Computed values

Task: estimate the DD-PBE0 + transition-state theory with r²SCAN prefactors result for oxygen vacancy in amorphous In–Ga–O (In:Ga = 1:2) (mean over samples) (remark: a learned potential made the glass; not checked against measurements).
Answer: log10 D (cm²/s) at 100 °C, E$_F$ at the CBM, with trapping in charge state 0 -29.1, log10 D (cm²/s) at 200 °C, E$_F$ at the CBM, with trapping in charge state 0 -23.0, log10 D (cm²/s) at 300 °C, E$_F$ at the CBM, with trapping in charge state 0 -19.0 and log10 D (cm²/s) at 400 °C, E$_F$ at the CBM, with trapping in charge state 0 -16.2

Q: What does r²SCAN + T-matrix give for Zn on Be's site in wurtzite BeO (space group P63mc) (neutral) (remark: not checked against measurements)?
A: The resonant frequency of phonon–defect scattering is 4.8 THz.

Q: What does RPBE//r²SCAN+rVV10 give for the reaction Ru(dmbd)(CO)3 → Ru(dmbd)(CO)2* + CO* (Ru(dmbd)(CO)3 = tricarbonyl(2,3-dimethylbutadiene)ruthenium) on bare Mo(110) (1.12 nm² cell) (remark: r2SCAN+rVV10 missed its lab check on barriers; a lower path may exist)?
A: The ΔE‡ (from the adsorbed state) is 0.36 eV and the apparent activation energy relative to the separated reactants is -2.01 eV.

Q: What does r²SCAN-D4//ωB97X-D3(BJ) give for the gas-phase dissociative electron attachment e⁻ + nBuOH → CH3CH2CH2CH2O + H⁻ (parent molecule: 1-butanol) (remark: not checked against measurements)?
A: The thermodynamic threshold energy at 0 K is 3.44 eV.

Q: What does transition-state theory on rev-vdW-DF2//r²SCAN+rVV10 give for the reaction Si-H* + SiH3(NSi2H6) → Si-SiH3* + disilazane on Si(100)-(2×1):H with one H per dimer atom (1.18 nm² supercell, gas pressure 10 Pa) (remark: this method missed its lab check on sticking probabilities)?
A: The Arrhenius activation energy of the reaction from the adsorbed state at 250 °C is 1.58 eV, the common logarithm of the forward reaction rate coefficient (per second, from the adsorbed state) at 250 °C is -3.4, the base-10 logarithm of the reverse rate coefficient in s⁻¹ at 250 °C is -0.9 and the log10 γ (γ = reaction probability per collision) at 250 °C is -17.1.

Task: estimate the HSE06 on r²SCAN geometries result for an In atom (bonded to 5 O at 2.04 to 2.35 Å) in amorphous In-Ga-Zn oxide (In:Ga:Zn = 3:1:2) (defect-free, quenched sample 4) (remark: such values missed their lab check, which had only other elements; a learned potential made the glass).
Answer: C_Q (e²qQ/h) of ¹¹⁵In 426 MHz

Q: What does RPBE on r²SCAN geometries give for Ru vacancy in amorphous Ru$_{50}$Ta$_{50}$ (unweighted average over sites) (remark: not checked against measurements; a learned potential made the glass; only 2 sites gave a value; sites were chosen for an easy hop of the host's atom)?
A: The vacancy migration energy by exchange with an adjacent Ru atom is 0.61 eV.

Task: estimate the r²SCAN + T-matrix and Boltzmann transport result for the Cl$_\text{C}$ defect in zincblende SiC (q = +1, defect density 1×10²⁰ cm⁻³, RTA at 300 K, without phonon-carrier scattering) (remark: this method missed its lab check on dopants that give free carriers; the defect's scattering is probably a little low; may not be converged in the phonon mesh).
Answer: frequency below which phonons contribute 50% of κ$_L$ 2.1 THz and phonon MFP at 50% thermal conductivity accumulation 2800 nm

Task: estimate the LAK on r²SCAN geometries result for an O atom (neighbours Ga at 1.80 Å (which has 4 O), Ga at 1.85 Å (4 O); 2.67 Å from the defect) at an O vacancy (charge +1; the missing O was bonded to 3 Ga; nearest metals Ga at 1.5 Å, Ga at 1.8 Å, Ga at 2.3 Å, Ga at 3.2 Å and Ga at 3.3 Å) in amorphous Ga2O3 (remark: not checked against measurements; a learned potential made the glass; this form is never the stable one in HSE06).
Answer: A$_{iso}$(¹⁷O) -42.2 MHz, principal ¹⁷O hyperfine coupling constant of smallest magnitude -20.9 MHz, intermediate-magnitude principal value of the ¹⁷O hyperfine tensor -21.1 MHz and principal ¹⁷O HFCC (largest in magnitude) -84.5 MHz

Q: What does scalar-relativistic CCSD(T) give for the Co–Co pair (neutral atoms, isolated) (lowest state found, E(AB) − E(A) − E(B)) (remark: not checked against measurements)?
A: The pair potential V(r) at r = 0.25 Å is 7822.6 eV, the pair potential V(r) at r = 0.3 Å is 5052.1 eV, the pair potential V(r) at r = 0.35 Å is 3442.7 eV, the pair potential V(r) at r = 0.4 Å is 2423.1 eV, the pair potential V(r) at r = 0.45 Å is 1658.8 eV and the pair potential V(r) at r = 0.5 Å is 1153.2 eV.

Q: What does r²SCAN+rVV10 give for one K atom on free-standing monolayer 1T-HfS2 with two S vacancies, one in each face and as close as they can be (at the transition state for passing through)?
A: The perpendicular distance from the mid-plane of the sheet is 0.80 angstrom, the Bader effective charge of K, positive for electron loss is 0.80 e, the Hirshfeld spin population of K, N↑ − N↓ is 0.01 Bohr magnetons, the N↑ − N↓ is 1 Bohr magnetons, the r$_{min}$(K–S) is 3.00 angstrom and the r$_{min}$(K–Hf) is 3.56 angstrom.

Task: estimate the r²SCAN on HSE06 geometries result for the F$_\text{O}$ defect in α-Al$_2$O$_3$ (charge 0, spin 1/2, about C2 symmetry, nucleus: F with 2 Al at 1.78 Å, part of the defect, 2.5 Å from the atom with the most spin) (remark: this charge is never the stable one; in a test radical the isotropic part was over 25% off the all-electron value).
Answer: ¹⁹F isotropic hyperfine interaction A$_{iso}$ 2063 MHz and ¹⁹F dipolar hyperfine coupling T (A∥ = A$_{iso}$ + 2T) 128 MHz